Calculated properties

Compound & Symmetry & System & Method & Remark & Result \\
\hline
quartz (SiO2) & No. 154 & Al_Si-Li_i complex, lowest-energy configuration for each charge state & DD-r²SCAN & not checked against measurements & relaxation volume ΔV_rel of the 0 charge state 15.2 Å^3; slope of the defect formation energy versus biaxial strain in the (001) plane (tensile positive) for charge state 0 -78 meV/%; dE_f/dε for uniaxial stress ∥ [100] (ε > 0 in tension, q = 0, min. over orientations) -44 meV/%; highest slope of formation energy vs. tensile strain among defect orientations, uniaxial stress along [100], charge 0 -12 meV/% \\
second activated complex formed as water breaks the Si–N bond of Si(NH2)F2-N(SiH3)2 (a cluster mimicking silicon nitride) with the help of NH3 in an aqueous medium & - & 3 further explicit waters, etchant at 1 mol/L, associative path; at this point: 2 H transfers & ωB97M-V/SMD//B3LYP-D4 & - & Wiberg bond index of the Si–N bond to the leaving group 0.68; IAO charge on the central Si atom 1.86 e; leaving-nitrogen IAO charge -1.33 e \\
monoclinic HfO2 & No. 14 & S_O-Y_Hf complex, charge +1, on the O site with 3 Hf at 2.04 to 2.14 Å, atom: S with 1 O at 1.71 Å, 3 Hf at 2.51 to 2.67 Å and 1 Y at 2.71 Å, part of the defect & PBEsol ΔSCF on r²SCAN geometries & such values missed their lab check, which had only other elements & S 2p binding energy minus that of sulfur substituting for oxygen in charge state 0 2.70 eV \\
reaction Si2H6* → 2 SiH3* on Si-terminated tetragonal WSi2(112) precovered with 14.5 Si per nm² & - & surface cell area 1.24 nm² & optB88-vdW//rev-vdW-DF2 & the same calculation in rev-vdW-DF2 missed its lab check on clean surfaces' barriers; the surface itself rearranges; the layer rearranges into a lower form than its reference; the search may have missed a lower arrangement of the layer & reverse Ea relative to isolated adsorbed products 3.26 eV \\